Computed values

| Crystal | Symmetry | Functional | Remark | Maximum zone-center phonon frequency (no LO-TO splitting) [cm⁻¹] |
|---|---|---|---|---|
| rhombohedral Sb₂TaZn | R3m, #160 | PET-OMAD-S (machine-learned potential) | without LO-TO splitting | 207 |